Calculated properties

* ruthenium monosilicide (Pm-3m, No. 221), stoichiometric crystal: r2SCAN + transition-state theory with r2SCAN vibrations (remark: this method missed its lab check on diffusion in compounds; a lower path may exist) E<sub>a</sub>(D<sub>f</sub>.u., 300 °C) for net transport of whole formula units, non-tracer 3.82 eV, lg(D/(cm²/s)) for net, non-tracer transport of entire formula units, T = 100 °C -50.3, lg(D/(cm²/s)) for net, non-tracer transport of entire formula units, T = 300 °C -32.3, lg(D/(cm²/s)) for net, non-tracer transport of entire formula units, T = 400 °C -27.3, D<sub>0</sub> for net transport of whole formula units (not tracer) 20 cm²/s, activation volume ΔV* of the net-transport diffusion coefficient of complete formula units (not a tracer coefficient) 1.31 atomic volumes
* short-circuited metal-ferroelectric-metal capacitor of P4mm BaTiO<sub>3</sub>(001) with LaO-terminated LaNiO<sub>3</sub>(001) as the metal, 17 cation planes thick, ending in TiO2, cubic perovskite LaNiO3 strained to fit the film, abrupt single-domain model: HSE06 band edges on the r2SCAN+rVV10 line-up (remark: this method missed its lab check; carriers spilled into the film in r2SCAN+rVV10, so barriers and fields reflect a pinned band edge, not the interface) electron injection barrier at the electrode from which the polarization points away 0.78 eV, electron barrier height for polarization directed toward the interface 0.08 eV, Schottky barrier for holes Φ<sub>Bp</sub> (P away from the contact) 2.52 eV, hole barrier Φ<sub>h</sub> at the interface with positive bound polarization charge 3.23 eV
* α-cristobalite SiO2(101) with 4.9 single silanols per nm², reaction O-H* + AlCl3 → O-AlCl2* + HCl (first ligand exchange), 1.63 nm² cell: ωB97M-V//r2SCAN+rVV10 with a CCSD(T) cluster correction (remark: not checked against measurements) adsorption energy before reaction (negative if bound) -1.67 eV, reaction energy ΔE, separated reactants → separated products -1.37 eV, reaction energy from separated reactants to adsorbed products, before desorption -1.68 eV, desorption energy of the gaseous product 0.31 eV
* vapor-phase conversion of TaCl<sub>5</sub> and Si<sub>2</sub>H<sub>6</sub> into TaHCl<sub>4</sub> and SiH<sub>3</sub>SiH<sub>2</sub>Cl by exchange of ligands: ωB97M-V//ωB97X-D3(BJ) (remark: not checked against measurements) enthalpy change of the reaction at 298 K 30.5 kJ/mol, Gibbs free energy of the products relative to the reactants at 100 °C and 1 bar 19.3 kJ/mol, Gibbs free energy of the products relative to the reactants at 200 °C and 1 bar 16.3 kJ/mol, Gibbs free energy of the products relative to the reactants at 300 °C and 1 bar 13.4 kJ/mol, Gibbs free energy of the products relative to the reactants at 400 °C and 1 bar 10.5 kJ/mol
* Ta at the Σ5 (310)[001] symmetric tilt grain boundary in bcc Mo, one solute atom per 0.78 nm²: r²SCAN (remark: not checked against measurements) surface binding energy of the solute relative to a substitutional site in bulk Mo, negative for binding, for the site inherited from the cleaved boundary 0.15 eV
* the gas-phase dissociation C2HF3 → CF2 + CHF, parent molecule: trifluoroethylene: B2GP-PLYP-D3(BJ)//ωB97X-D3(BJ) (remark: not checked against measurements) bond dissociation energy at 0 K 4.72 eV
* 3C-silicon carbide (F-43m, No. 216), iodine incorporated on the carbon sublattice: DD-RSH-CAM ZPL energy for hole capture by the +2 charge state 1.45 eV, Franck-Condon shift d<sub>FC</sub> for capture of a hole by a center of charge +2 0.13 eV, mean energy of the phonons coupled to hole capture by a centre of charge +2 76 meV, Huang–Rhys factor S (lower bound, hole capture, q = +2) 1.7, classical barrier height E<sub>b</sub> for nonradiative h⁺ capture at q = +2 3.38 eV, luminescence peak if a centre of charge +2 captures a hole radiatively 1.32 eV
* In-Ga-Zn oxide (amorphous, 2:1:3 metal atomic ratio), O atom (bonded to 2 In and 2 Zn; to 3 In and 2 Zn without the defect; 3.16 Å from the defect) at an O vacancy holding one H (charge -1; as H on metal; the missing O was bonded to 1 In and 2 Zn; nearest metals Zn at 1.9 Å, Zn at 2.2 Å, In at 2.4 Å, In at 2.8 Å and Zn at 3.1 Å): r²SCAN (remark: not checked against measurements; a learned potential made the glass; it may ionize in a larger cell; metals trap two of the electrons, and in HSE06 such forms are almost never as stable as charge +1; without the cell's charged background, about 0.2 eV higher per unit of positive charge; with the core hole its sign may differ) O 1s BE shift (initial state only) vs. mean O BE of the defect-free film -0.06 eV, initial-state O 1s core-level shift (CLS) from the same atom's binding energy in the pristine structure -0.44 eV
* In-Ga-Zn oxide (amorphous, 1:1:4 metal atomic ratio), In atom (bonded to 5 O; 3.17 Å from the defect) at interstitial H (charge -1; as a hydroxyl; nearest metals Zn at 2.4 Å, Zn at 2.5 Å, Ga at 2.5 Å, Ga at 2.8 Å and In at 3.2 Å): r²SCAN (remark: not checked against measurements; a learned potential made the glass; it may ionize in a larger cell; metals trap two of the electrons, and in HSE06 such forms are almost never as stable as charge +1; includes a lasting rearrangement of the glass; without the cell's charged background, about 0.2 eV higher per unit of positive charge; with the core hole its sign may differ) In 1s BE shift (initial state only) vs. mean In BE of the defect-free film 0.02 eV, initial-state In 1s core-level shift (CLS) from the same atom's binding energy in the pristine structure -0.12 eV
* tantalum disilicide (P6<sub>2</sub>22, No. 180), silver incorporated on the tantalum sublattice, rich limits set by the pure elements or spontaneous vacancies, ignoring other compounds: optB86b-vdW on r2SCAN geometries (remark: not checked against measurements) Ag impurity formation energy in the Ta-rich limit, referenced to bulk Ag 3.70 eV, Ag impurity formation energy in the Si-rich limit, referenced to bulk Ag 2.33 eV
* wurtzite AlN co-doped with Sr (25% of cation sites) and Ti (25% of cation sites), stress-free, one quasi-random Al24Sr12Ti12N48 cell: HSE longitudinal wave velocity along the c axis at constant electric displacement 7.35 km/s
* wurtzite AlN(0001) film sandwiched between two Rh(001) electrodes under short-circuit boundary conditions, 8 cation planes thick, fcc Rh strained to fit the film, abrupt single-domain model, planes counted from the interface that the polarization points away from: r2SCAN+rVV10 (remark: not checked against measurements) local cation–anion polar displacement normal to the interface at cation plane 7 0.59 Å, local cation–anion polar displacement normal to the interface at cation plane 8 0.64 Å
* gaseous ReO(NH2), name: amidooxorhenium: ωB97M-V without VV10//ωB97X-D3(BJ) dipole moment 3.85 D
* thermal ALD of WSi<sub>2</sub> on Si-terminated tetragonal WSi<sub>2</sub>(112) using W(C<sub>6</sub>H<sub>6</sub>)<sub>2</sub>, SiCl<sub>4</sub> and H<sub>2</sub> in sequence, doses: 10 Pa for 2 s then 100 Pa for 10 s then 100 Pa for 10 s, with 5 s purges: a mean-field microkinetic model on rev-vdW-DF2 (worse than guessing on published processes) (remark: this model missed its lab check; the model has no sink for the precursor's carbon, so any that stays limits growth; some by-products' volatility is assumed; no growth of WSi2; that may be false, as this functional puts deposition too far uphill; not yet steady) net per-cycle Si growth at 300 °C 0.00 atoms/nm², net per-cycle W growth at 300 °C 0.00 atoms/nm²
* (2×2)-O/Ru(0001) (0.25 ML, hcp hollow), Mg atom (bonded to 6 C, and to O of the surface) of intact adsorbed MgCp2, coverage 0.99 per nm²: r2SCAN ΔSCF on r2SCAN+rVV10 geometries (remark: its lab check passed, but had no case like this; partly dissociated, with a bond stretched by over 18%; its calibration, in a metal, may not carry over) Mg 2p3/2 XPS peak position on a Fermi-referenced binding-energy scale calibrated with one measured line 50.65 eV
* Pca2_1 HfO<sub>2</sub> (101) slab in vacuum (8 cation layers), polar axis c, at +1.5% biaxial strain, with 1 × (OH⁻ added on the positive face and H⁺ added on the negative face) per 37 Å² cell: r2SCAN+rVV10 (remark: not checked against measurements) distance between cation planes 7 and 8, counting from the positively polarised side 1.575 Å
* m-ZrO<sub>2</sub>(-111) hydroxylated with 4.5 bridging OH nm⁻², reaction O-H* + MoCl5 → O-MoCl4* + HCl at a full inhibitor layer of trimethoxy(propyl)silane (bound by Si(nPr)(OMe)3 + H* → SiC5H13O2* + CH4O; 2.3 per nm²), 1.33 nm² cell: r2SCAN+rVV10 (remark: not checked against measurements; a product has no bond to the surface, and might desorb; a surface atom is drawn up, over an unknown barrier; other bonds change too) reaction energy to the adsorbed products, relative to the separated reactants -0.67 eV, overall reaction energy, separated reactants to separated products -0.03 eV
* pristine Cu<sub>2</sub>O(111), ordered monolayer of the amine C4H11N (R-NH2 → RNH2*, R = butyl), 3.23 molecules per nm², 1 per cell: BEEF-vdW on rev-vdW-DF2 geometries (remark: not checked against measurements; a non-stoichiometric surface may be more stable; includes a rearrangement of the surface) monolayer formation energy per molecule from the uncoated substrate and the vapor (negative values favorable) -1.64 eV
* zinc-blende AlAs (F-43m), Sn on As's site: DD-RSH-CAM (remark: this method missed its lab check) lowest stable defect charge state -1 e
* gas-phase dissociative ionization e⁻ + AsH2(vinyl) → AsH(vinyl) + H⁺ + 2 e⁻: PBE0-D3(BJ)//ωB97X-D3(BJ) (remark: not checked against measurements) thermochemical threshold at 0 K 16.47 eV
* wurtzite AlN (P63mc), B on Al's site next to O on N's site, charge +1, Cs symmetry, local vibrational mode: the 2nd highest of 2: r²SCAN (remark: may lie within the host's longitudinal optical band) ¹¹B→¹⁰B isotope shift of the harmonic frequency for the defect's B atom 27.5 cm⁻¹
* zirconium diboride (P6/mmm, No. 191), ruthenium incorporated on the zirconium sublattice: RPBE on r2SCAN geometries (remark: not checked against measurements; may not be converged with the cell's size) solution energy of Ru relative to bulk Ru and bulk Zr 4.28 eV
* fragmentation of a C6 chain adsorbed on Ir(211) into 2 surface-bound CCC species, chain-C6: a chain of bare carbon atoms: r2SCAN+rVV10//rev-vdW-DF2 (remark: not checked against measurements) ΔE<sub>rxn</sub> (species adsorbed separately) -0.29 eV
* gas-phase dissociative electron attachment e⁻ + Si(O)MeF → SiOF⁻ + CH3: CCSD(T)//ωB97X-D3(BJ) (remark: not checked against measurements) thermochemical threshold at 0 K 0.81 eV
* IGZO (P2/m, No. 10), cobalt incorporated on the gallium sublattice, Ga and Zn ordered in rows, charge 0, spin 2, about Cs symmetry, nucleus: O with 1 Co at 1.87 Å, 1 Ga at 1.89 Å and 1 Zn at 2.01 Å, 1.87 Å from the atom with the most spin, mean of 2 alike: r2SCAN on HSE06 geometries oxygen-17 quadrupole coupling constant (QCC) 4.24 MHz, spin density integrated over the atom's Voronoi cell 0.216 electrons
* YRu<sub>2</sub>Ge<sub>2</sub> (I4/mmm, No. 139), r2SCAN structure: HSE06 + Boltzmann transport with a constant mean free path (remark: not checked against measurements) transverse Lorentz-force magnetoresistance Δρ/ρ (mean over three axes, B × MFP = 100 T nm) 0.35 %, transverse Lorentz-force magnetoresistance Δρ/ρ (mean over three axes, B × MFP = 1000 T nm) 14 %, orbital magnetoresistance with field parallel to current (average of three axes, B times mean free path = 100 T nm) 0.12 %, orbital magnetoresistance with field parallel to current (average of three axes, B times mean free path = 1000 T nm) 4.8 %
* single interstitial Sn atom in a-Al<sub>2</sub>O<sub>3</sub>, charge +2, mean over cells: r²SCAN (remark: not checked against measurements; a learned potential made the glass; a lower path may be missing) migration energy barrier to a distance of 10 Å, referenced to the lowest site 4.57 eV
* isolated copper atom adsorbed on the graphene basal plane: GGA-PBEsol (remark: the same calculation in r2SCAN+rVV10 missed its lab check on barriers) hopping barrier along the easiest diffusion direction 0.013 eV
* single Pt-for-Ta substitution 4.0 Å under the terminating Al plane of Al<sub>3</sub>Ta(110): rev-vdW-DF2 perpendicular height of platinum measured from the outermost atoms of the clean surface -3.49 Å, deviation of the platinum atom from the regular lattice position 0.48 Å, d<sub>min</sub>(Pt–Al) 2.63 Å, q<sub>Bader</sub>(Pt) -2.60 e, maximum relaxation distance of any host atom 0.19 Å
* gas-phase formation of SiH2ClN(CH3)2 and AlHCl2 from SiH3N(CH3)2 and AlCl3 via ligand exchange: ωB97M-V//ωB97X-D3(BJ) Eckart tunneling correction factor for the highest transition state at 100 °C 1, Eckart tunneling correction factor for the highest transition state at 200 °C 1, Eckart tunneling correction factor for the highest transition state at 300 °C 1, Eckart tunneling correction factor for the highest transition state at 400 °C 1
* perovskite compound PbTiO<sub>3</sub>, (001) film at +2% biaxial strain, space group Amm2, pseudocubic axes a ≤ b: GGA-PBEsol (remark: the same calculation in r2SCAN+rVV10 missed its lab check; the cell is polar, so this may be a frozen ferroelectric's response; r2SCAN+rVV10 missed a lab check of how strain shifts anatase's soft mode) wavenumber of the soft transverse optical phonon polarised along a 45 cm⁻¹, soft-mode frequency (E ∥ b) 45 cm⁻¹, soft-mode wavenumber along c 70 cm⁻¹, soft-mode fraction of the ionic dielectric constant along a 0.89, fraction of the b-axis ionic permittivity due to the soft mode 0.89, soft-mode fraction of the ionic dielectric tensor component ε<sub>ion</sub>,cc 0.72
* gas-phase reaction GaCl2I → GaCl2 + I: a collision-limit estimate on PBE0-D3(BJ) (remark: not checked against measurements) log10 k<sub>∞</sub> (s⁻¹), upper bound, 200 °C -14.0, log10 k<sub>∞</sub> (s⁻¹), upper bound, 300 °C -8.6, log10 k<sub>∞</sub> (s⁻¹), upper bound, 400 °C -4.9